Calculated properties

[r2SCAN] GaPdYb in Pnma: calculated band gap = 0.00 eV
[r2SCAN] spinel cadmium gallium oxide: field gradient's asymmetry (O) = 0.00, quadrupole coupling size (O) = 0.591 MHz, highest NQR line (O) = 0.177 MHz